- Zn4BeS5 in I-4m2, element: Be, hole: whole: r2SCAN, with a whole hole first inflection of the Be K edge with a whole hole 115.7 eV, first peak of the Be K edge with a whole hole 116.5 eV, cross-section at the first peak of the Be K edge with a whole hole 10.120 Mb, tallest peak of the Be K edge with a whole hole 116.5 eV